formula, space group, case, functional, remark, result
zinc-blende CdSe, F4̄3m, "ε = +3% along [111], all other strain components zero", r2SCAN, -, "strain energy per atom 5.886 meV/atom; σ (uniaxial, tension positive) 2.398 GPa"
Cu₂GeSTe₂, Imm2, uniaxial strain ε = -1.5% along [001], PET-OMat-S (machine-learned potential), -, "strain energy per atom 0.583 meV/atom; σ (uniaxial, tension positive) -0.483 GPa"
LaHS₂, P2₁/m, "ε = -3% along [100], all other strain components zero", PET-MAD-S 1.6 (machine-learned potential), -, "strain energy per atom 5.107 meV/atom; σ (uniaxial, tension positive) -2.504 GPa"
hexagonal diamond Si, -, uniaxial strain ε = -0.5% along [0001], modified Tersoff (force field), -, "strain energy per atom 0.287 meV/atom; σ (uniaxial, tension positive) -0.920 GPa"
Cd2Zn2Se3Te, Pm, +6.75% shear strain between [001] and [010], r2SCAN, -, strain energy per atom 7.308 meV/atom; shear stress τ 1.275 GPa
zinc-blende AlN, -, uniaxial strain ε = -1.5% along [111], MEAM (force field), -, "strain energy per atom 1.887 meV/atom; σ (uniaxial, tension positive) -3.837 GPa"
Ta₂PtPd, Cmmm, "+1.5% (001) biaxial strain, out-of-plane dimension fixed", PET-OMat-S (machine-learned potential), -, strain energy per atom 12.16 meV/atom; average in-plane stress (tensile positive) 7.571 GPa
HfSiC2, Pmc21, -3.6% biaxial strain in the (001) plane, AM05, -, strain energy per atom 33.71 meV/atom; average in-plane stress (tensile positive) -10.87 GPa
Ag4AuSn, C2, -3.6% uniaxial strain along [001], PET-MAD-S 1.6 (machine-learned potential), -, "strain energy per atom 6.413 meV/atom; σ (uniaxial, tension positive) -2.925 GPa"
GeC, R3̄m, "(0001) biaxial strain, ε = -0.5%", PET-OMat-S (machine-learned potential), -, strain energy per atom 0.853 meV/atom; average in-plane stress (tensile positive) -2.222 GPa
AuAsO2, P21/m, +1.6% biaxial strain in the (001) plane, SevenNet-l3i5 (machine-learned potential), doubtful: it relaxed to a cell whose proportions differ from the given one's by over 8%, strain energy per atom 1.535 meV/atom; average in-plane stress (tensile positive) 0.906 GPa
GaAlBiSb, Cc, +4.5% shear strain between [001] and [010], r2SCAN, -, strain energy per atom 6.142 meV/atom; shear stress τ 1.423 GPa
PbB₂SnO₆, R3̄, "ε = +3% along [0001], all other strain components zero", r2SCAN, -, "strain energy per atom 3.980 meV/atom; σ (uniaxial, tension positive) 3.450 GPa"
PtO2, P63mc, "+2% biaxial strain in the (0001) plane, other dimensions held", PET-OMat-S+D3(BJ) (machine-learned potential), -, strain energy per atom 12.81 meV/atom; average in-plane stress (tensile positive) 8.231 GPa
K₂Na₂MgZn₃P₄, Fmm2, uniaxial strain ε = +1% along [100], r2SCAN+D3(BJ)-ATM, -, "strain energy per atom 0.540 meV/atom; σ (uniaxial, tension positive) 0.811 GPa"
SnPb₄SeTe₄, C2/m, uniaxial strain ε = +2% along [001], GFN1-xTB (tight binding), -, "strain energy per atom 1.706 meV/atom; σ (uniaxial, tension positive) 0.988 GPa"